Simulation summary

| Formula | Space group | Theory | Remark | Magnetic moment per atom [μB/atom] |
|---|---|---|---|---|
| spinel zirconium(IV) nitride | - | HSE06 hybrid DFT | - | 0.00 |
| GaCuSi2As4 | I-42m, No. 121 | HSE06 hybrid DFT | - | 0.00 |
| lanthanum disilicate (La2Si2O7) | C2/m, No. 12 | r2SCAN meta-GGA | - | 0.00 |
| Hf3CN | Fddd, No. 70 | r2SCAN meta-GGA | - | 0.00 |
| MoLuC2 | P63/mmc, No. 194 | r2SCAN meta-GGA | - | 0.00 |
| SnGeAs3P | P2, No. 3 | HSE06 hybrid DFT | - | 0.00 |
| Ti3S4 | P63/m | r2SCAN meta-GGA | - | 0.00 |
| GaMoNb2 | P42/mmc, No. 131 | r2SCAN meta-GGA | - | 0.00 |
| barium diselenide (BaSe2) | C2221, No. 20 | r²SCAN+rVV10 | - | 0.00 |
| cesium bismuthide (Cs3Bi) | Fm-3m, No. 225 | r²SCAN+rVV10 | - | 0.00 |
| VTaTi2C4 | I-4m2, No. 119 | r2SCAN meta-GGA | - | 0.00 |
| Ag3LiTe | P4/nmm, No. 129 | r²SCAN+rVV10 | - | 0.00 |
| Ni2La4O9 | P2/c, No. 13 | r²SCAN+U | the magnetic order is undecided | 0.13 |
| AlLiSiTe4 | I-4, No. 82 | r2SCAN meta-GGA | - | 0.00 |
| Ta3Mo3N4 | Cm | r2SCAN meta-GGA | - | 0.00 |
| ScTiH4 | R-3m | r²SCAN+rVV10 | - | 0.00 |